Computed values

With HLE17, we obtain for MgP2 in Pna21 (on the lattice of HgP2) a theoretical band-gap energy of 2.23 eV. Calculations on ilmenite-type zinc metasilicate in R-3 (-0.75% uniaxial strain along [1-100]) with r2SCANh yield a theoretical band-gap energy of 5.70 eV. Calculations on Mg4LaY in F-43m (-1.5% biaxial strain in the (110) plane) with r2SCAN+rVV10 yield a theoretical band-gap energy of 0.00 eV. With DD-RSH-CAM, we obtain for 6H-carborundum in P63mc a theoretical band-gap energy of 3.19 eV. Experiment gives it a band gap of 3.03 eV (6H, 0 K, indirect). With DD-PBE0, we obtain for GaAl3BP5 in R3m (-2% biaxial strain in the (0001) plane) a theoretical band-gap energy of 1.60 eV. Calculations on B3As2Sb in I-4m2 (-1% biaxial strain in the (001) plane) with r²SCAN yield a theoretical band-gap energy of 0.94 eV. With r²SCAN, we obtain for MgTiIrRh in F-43m a theoretical band-gap energy of 0.00 eV. With r2SCAN-L, we obtain for Ta2NbWRu2 in Cmmm (-3% uniaxial strain along [001]) a theoretical band-gap energy of 0.00 eV. Calculations on Mg2AuAg in I-4m2 with WC yield a theoretical band-gap energy of 0.00 eV. With HSE06, we obtain for LuCuSe2 in R-3m a theoretical band-gap energy of 2.63 eV. Calculations on ScIn3O6 in P-6m2 with HSE12 yield a theoretical band-gap energy of 3.29 eV. Calculations on aluminium in P-62m with HISS yield a theoretical band-gap energy of 0.00 eV. In the lab, Al (phase not stated) shows a band gap of 0 eV (a metal, no gap). Calculations on ordered Ta0.5Nb0.5Pd in P4mm (on the lattice of TaVPd2) with vdW-DF3-opt1 yield a theoretical band-gap energy of 0.00 eV. Calculations on 3R-molybdenum(IV) sulfide in R3m with rev-vdW-DF2 yield a theoretical band-gap energy of 0.86 eV. With PBEsol, we obtain for FeRhSi2 in P4/mmm (on the lattice of FeCoSi2) a theoretical band-gap energy of 0.00 eV. Calculations on ZnHfO3 in R3c with HLE16 yield a theoretical band-gap energy of 5.19 eV.